Computed values

According to PBEsol ΔSCF on r²SCAN+rVV10 geometries, a C atom (in C6H20AlN3; bonded to 3 H and N; C-N 1.49 Å; one of 4 alike) of reacted Al(NMe2)3 (turned into C6H20AlN3 (with H2 from the slab, on O)) on amorphous SiO₂ with 4.1 OH groups/nm² (surface coverage 0.69 nm⁻²) (remark: not checked against measurements; one small patch, and a learned potential made the glass; the surface is metastable, as it has a lower form; other products may be lower) has a C 1s ΔBE vs. C bonded to 3 H and N in the gas-phase TDMAA monomer of 0.72 eV.